Calculated properties

Within r2SCAN+SOC, $\mathrm{Vac_{S}}^{×}$ (next to 1 Cd and 5 Pb) in Pb$_6$CdSnS$_8$ [P2/m] (32-atom supercell, referenced to the pure elements) (remark: doubtful: it includes the strain energy of another functional's geometry) is found to have a formation energy of 2.17 eV.
Within PBEsol+D3(BJ), the (10-11) surface of Au3SnBi3 [R-3] (13.6 Å film) (remark: doubtful: it includes the strain energy of another functional's geometry) is found to have a surface energy σ of 0.90 J/m2.
Within DFT (PBEsol), the (11-20) surface of Rh2Co5 [R-3m] (3.8 Å film) is found to have a computed bandgap energy of 0.00 eV.
$\mathrm{Te_{Se}}^{×}$ in Cd$_6$SSe$_2$Te$_3$ [Pmm2] (periodic cell with 24 atoms) was studied in DD-RSH-CAM, where its computed maximum bandgap in the neighbourhood of the Fermi energy equals 1.638 eV and its computed E$_{LUMO}$ − E$_{HOMO}$ equals 1.638 eV.
Ru$_2$Co$_3$Ni$_2$ [Cm] was studied in DFT (PBEsol) (remark: without LO-TO splitting), where its maximum zone-center phonon frequency (no LO-TO splitting) equals 263 cm-1.
the AuAg$_5$ (110) surface [P4/mmm] (d$_{slab}$ = 8.2 Å) was studied in hybrid DFT (HSE06), where its computed bandgap energy equals 0.00 eV.
$\mathrm{Zn_{In}}$ in Ti$_2$NbIn [Fm$\bar{3}$m] (1 out of 8) was studied in DFT (PBEsol), where its substitution energy equals 0.37 eV.
Within DFT (PBEsol), the SrNi$_3$Ge$_2$ (10$\bar{1}$0) surface [P6$_3$/mmc] (d$_{slab}$ = 10.4 Å) is found to have a surface energy σ of 1.74 J/m2.
Within DFT (r2SCAN), the (110) surface of Mg4In2N [I41/amd] (4.6 Å film) is found to have a vacuum work function of 3.75 eV.
the MgAu$_6$Zn$_5$ (001) surface [Immm] (d$_{slab}$ = 13.1 Å) was studied in r2SCAN+SOC, where its average DOS within approximately ±0.2 eV of the Fermi level equals 0.267 states/eV per atom.
The (100) surface of Ta3Pd [Cmmm] (6.9 Å film) was studied in HSE12s (remark: doubtful: it includes the strain energy of another functional's geometry), where its surface energy σ equals 2.76 J/m2.
Within DFT (PBEsol), AuAgSb [F$\bar{4}$3m] is found to have a formation energy from the elements of -0.01 eV atom⁻¹.
the PdAg$_3$ (100) surface [Pmmn] (d$_{slab}$ = 11.6 Å) was studied in optB86b-vdW, where its average DOS within approximately ±0.2 eV of the Fermi level equals 0.281 states/eV per atom.
Within GW (G₀W₀@r2SCAN), $\mathrm{Li_{P}}$ (site 1 of 2) in cadmium diphosphide [Pna2$_1$] (1 out of 16) is found to have a computed maximum bandgap in the neighbourhood of the Fermi energy of 1.518 eV and a computed E$_{LUMO}$ − E$_{HOMO}$ of 1.518 eV. Measurements on undoped CdP2 (phase not stated) find a band gap of 2.02 eV.
Within MS-PBEl, the VMn$_2$Co (110) surface [Fm$\bar{3}$m] (d$_{slab}$ = 6.0 Å) (remark: doubtful: it includes the strain energy of another functional's geometry) is found to have a surface energy σ of 2.24 J/m2.
monoclinic Cd₅STeSe₃ [Cm] was studied in DFT (r2SCAN) (remark: doubtful: the cell and its end members may not have kept one structure), where its enthalpy of mixing ΔH$_{mix}$ from the I4/m end members Cd$_5$SSe$_4$ and Cd$_5$STe$_4$ equals 12.91 meV per atom.
Ti$_2$MoPd [Fm$\bar{3}$m] was studied in hybrid DFT (HSE06), where its computed bandgap energy equals 0.00 eV.
Within r2SCAN+SOC, $\mathrm{Bi_{i}}^{×}$ in Pd$_3$Bi$_2$S$_2$ [I2$_1$3] (periodic cell with 28 atoms) is found to have an average DOS within approximately ±0.4 eV of the Fermi level of 0.371 states/eV per atom.
Within DFT (PBEsol), the rock-salt thorium(IV) carbide (001) surface (d$_{slab}$ = 13.2 Å) is found to have a surface energy σ of 1.00 J/m2.
Within WC, the Sc$_4$Rh$_2$CuZn (10$\bar{1}$0) surface [R$\bar{3}$m] (d$_{slab}$ = 3.9 Å) is found to have an average DOS within approximately ±0.2 eV of the Fermi level of 0.851 states/eV per atom.
the Ru$_2$O$_5$ (100) surface [C2/m] (d$_{slab}$ = 7.7 Å) was studied in r2SCAN+SOC, where its vacuum work function equals 5.66 eV.
Within DFT (LDA), the (10-10) surface of UHg2 [P6/mmm] (17.6 Å film) is found to have a surface energy σ of 1.30 J/m2.
A 2D form of rhombohedral MnC₂O₆ [R3̄, No. 148] (2 layers) was studied in DFT (LDA), where its maximum local spin moment equals 2.934 μ_B.
$\mathrm{Fe_{Mo}}$ in layered hexagonal MgMoN$_2$ (1 out of 8) was studied in r2SCAN+SOC (remark: doubtful: the moment doesn't fit the electron count, so bands are partly filled on this k-mesh), where its total spin moment per cell equals 2.119 μ_B, its maximum local spin moment equals 3.157 μ_B and its maximum on-site orbital magnetic moment (absolute value) equals 0.016 μ_B.
Within hybrid DFT (HSE06), $\mathrm{Al_{Pb}}$ (site 1 of 8) in Pb$_8$S$_3$Se$_3$Te$_2$ [Pm] (1 out of 16) is found to have a computed maximum bandgap in the neighbourhood of the Fermi energy of 0.970 eV and a computed E$_{LUMO}$ − E$_{HOMO}$ of 0.000 eV.
Within PET-OMat-S (machine-learned potential), zinc carbodiimide [I$\bar{4}$2d] is found to have a formation energy from the elements of -0.15 eV atom⁻¹.
Zn$_6$S$_5$Te [C2] was studied in DFT (r2SCAN), where its volume per atom equals 20.9 A^3/atom.
Within DFT (r2SCAN), AcOBr [P4/nmm] is found to have a unit-cell parameter a of 4.308 Å and a unit cell dimension c of 7.598 Å. In experiments on it, a = 4.28, c = 7.41 Å.
Within DFT (r2SCAN), the Fe$_7$Co$_2$ (0001) surface [P$\bar{3}$m1] (d$_{slab}$ = 7.3 Å) is found to have a surface energy σ of 3.11 J/m2.
Within hybrid DFT (HSE06), AgInBi [Immm] is found to have an average DOS within approximately ±0.2 eV of the Fermi level of 0.370 states/eV per atom.
Within B1WC, $\mathrm{Vac_{Ca}}^{×}$ in double perovskite CaHe$_2$ZrF$_6$ (periodic cell with 40 atoms) (remark: doubtful: the cell's symmetry or starting geometry may have kept it from a lower structure) is found to have a computed maximum bandgap in the neighbourhood of the Fermi energy of 7.800 eV, a computed E$_{LUMO}$ − E$_{HOMO}$ of 0.296 eV and a maximum local spin moment of 0.303 μ_B.
$\mathrm{Zr_{V}}$ in Sc$_2$VAlO$_6$ [R3] (1 out of 4) was studied in DFT (r2SCAN), where its unit-cell parameter a equals 5.164 Å, its unit cell dimension c equals 13.72 Å, its average distance from the dopant site to its 6 nearest neighbors equals 2.088 Å and its volumetric strain based on volume per atom equals 2.394 %.